PET-OMat-S (machine-learned potential) gives Ge5S4Se (I4/mmm) a wavenumber of the lowest-lying optical phonon at the Brillouin zone centre (negative if imaginary) of -127.6 1/cm.

GGA-PBE gives rock-salt AgCl (+2.4% biaxial strain in the (111) plane) a wavenumber of the lowest-lying optical phonon at the Brillouin zone centre (negative if imaginary) of 75.93 1/cm.

AM05 predicts that wurtzite InSb (+2% biaxial strain in the (0001) plane, other dimensions held) has a wavenumber of the lowest-lying optical phonon at the Brillouin zone centre (negative if imaginary) of 32.91 1/cm.

MACE-MPA-0 (machine-learned potential) gives W4C3 (R-3m) a wavenumber of the lowest-lying optical phonon at the Brillouin zone centre (negative if imaginary) of 11.89 1/cm.

GGA-PBE predicts that an isolated sheet of NbSe2 has a wavenumber of the lowest-lying optical phonon at the Brillouin zone centre (negative if imaginary) of 124.3 1/cm.

GGA-PBEsol gives GaScSb2 (P3m1) (on the lattice of AlGaSb2) a wavenumber of the lowest-lying optical phonon at the Brillouin zone centre (negative if imaginary) of -28.33 1/cm.

PBE+D3(BJ) predicts that SnZrS4 (P2/m) has a wavenumber of the lowest-lying optical phonon at the Brillouin zone centre (negative if imaginary) of 38.33 1/cm.

SevenNet-l3i5 (machine-learned potential) predicts that TiRuCN (P3m1) has a wavenumber of the lowest-lying optical phonon at the Brillouin zone centre (negative if imaginary) of -60.38 1/cm.

GGA-PBE gives cubic perovskite CaCsCl3 a wavenumber of the lowest-lying optical phonon at the Brillouin zone centre (negative if imaginary) of 41.66 1/cm.

PET-OMat-S (machine-learned potential) predicts that Ni2Co3Si10 (C2/m) has a wavenumber of the lowest-lying optical phonon at the Brillouin zone centre (negative if imaginary) of 111.5 1/cm.

GGA-PBEsol predicts that AlIn2P2As (P3m1) has a wavenumber of the lowest-lying optical phonon at the Brillouin zone centre (negative if imaginary) of 41.62 1/cm.

WC predicts that Cu2S (Pn-3m) has a wavenumber of the lowest-lying optical phonon at the Brillouin zone centre (negative if imaginary) of -37.16 1/cm.